First-principles data

We ran r²SCAN on Sc7PS5 (space group Cmcm) and found that its ρλ figure of merit along the worst transport axis is 37.4 ×10⁻¹⁶ Ω m² and its spin polarisation of the current is 9 %.